DFT results

Task: estimate the RPBE + dilute-defect thermodynamics result for Al3Zr4 (P6/mmm, No. 191) (Zr-rich by 0.2 at.%) (remark: the same calculation in r2SCAN missed its lab check on diffusion in compounds; a lower path may exist).
Answer: Q_eff (Al vacancy, ∥ c, 300 °C), formation plus migration 7.28 eV, Ea = E_f + Em for diffusion along [001] mediated by Zr antisite-vacancy pairs at 300 °C, effective value 5.77 eV, Q_eff for c-axis diffusion via divacancies at 300 °C, E_f + Em 5.70 eV, Q_eff (Al interstitial, ∥ c, 300 °C), formation plus migration 5.78 eV and Q_eff (Zr interstitial, ∥ c, 300 °C), formation plus migration 4.75 eV

Q: What does r2SCAN + dilute-defect thermodynamics give for AlZr (Cmcm, No. 63) (Al-rich by 0.2 at.%) (remark: this method missed its lab check on diffusion in compounds)?
A: The Q_eff (Al vacancy, ∥ c, 300 °C), formation plus migration is 3.97 eV, the Q_eff (Zr vacancy, ∥ c, 300 °C), formation plus migration is 3.97 eV, the Ea = E_f + Em for diffusion along [001] mediated by Al antisite-vacancy pairs at 300 °C, effective value is 3.65 eV, the Ea = E_f + Em for diffusion along [001] mediated by Zr antisite-vacancy pairs at 300 °C, effective value is 6.21 eV, the Q_eff (Al interstitial, ∥ c, 300 °C), formation plus migration is 3.41 eV and the Q_eff (Zr interstitial, ∥ c, 300 °C), formation plus migration is 5.22 eV.